First-principles data

Q: What does G0W0@r2SCAN, with the vacuum from r2SCAN give for a (11$\bar{2}$0) slab of Mg$_3$TeO$_6$ (magnesium orthotellurate) (space group R$\bar{3}$)?
A: The ionisation energy by G0W0 is 7.87 eV and the electron affinity by G0W0 is 1.52 eV.

Q: What does G0W0@r2SCAN, with the vacuum from r2SCAN give for the (0001) surface of Sc6SeO12 (space group R-3)?
A: The ionisation energy by G0W0 is 8.34 eV and the electron affinity by G0W0 is 3.29 eV.